CrSe2O6 in P21/c by r²SCAN -> magnetic moment 0.22 μB per atom